Simulation summary

crystal, symmetry, system, method, remark, result
Ba4SrAu2S7O, Cm, +1.5% (100) biaxial strain, PET-MAD-S 1.6 (machine-learned potential), -, average volume per atom 26.8 Å3/atom
Ga4TeSeS2, Cm, -, HSE06+D3(BJ), without LO-TO splitting, highest optical phonon frequency at Γ 353 1/cm
L12 TiCo3, Pm-3m, "-3.6% biaxial strain in the (111) plane, other dimensions held", PBEsol, -, net magnetic moment μ 0.03 Bohr magnetons per atom
Bi3S3O2, I4/mmm, "under biaxial strain of +2.4% in the (001) plane, other dimensions fixed", r²SCAN+D3(BJ), -, min. optical phonon freq. at Γ (imag. as negative) -80.71 1/cm
NbAg4, I4/m, -, HISS, -, min. optical phonon freq. at Γ (imag. as negative) 113.7 1/cm
InGaAsP, P-4m2, -0.75% uniaxial strain along [001], GFN1-xTB (tight binding), -, min. optical phonon freq. at Γ (imag. as negative) 31.11 1/cm
vacancy-ordered double perovskite Rb2PtBr6, Fm-3m, -, SOGGA11, -, average volume per atom 43.8 Å3/atom
ScAlO3, P21/m, +3% (100) biaxial strain, AM05, -, calculated E_g^dir 4.897 eV